First-principles data

compound & space group & case & theory & result \\
\hline
RuNiBa2O6 & Fm-3m, no. 225 & - & HSE06 & maximum absolute local magnetic moment on Ni (atomic-sphere integration) 1.77 μB; maximum absolute local magnetic moment on Ru (atomic-sphere integration) 1.22 μB; maximum absolute local magnetic moment on O (atomic-sphere integration) 0.13 μB \\
CaMg2P2O8 & P-3, no. 147 & at a temperature of 300 K & r2SCAN & lattice thermal conductivity along the a axis 3.5 W m-1 K-1; LTC along the b-axis 3.5 W m-1 K-1; lattice thermal conductivity κl in the c direction 3.2 W m-1 K-1 \\